Simulation summary

C14H26CuO20S2 (P-1)
functional: hybrid DFT (HSE06)
magnitude of the largest Cu magnetic moment within atomic spheres: 0.81 μB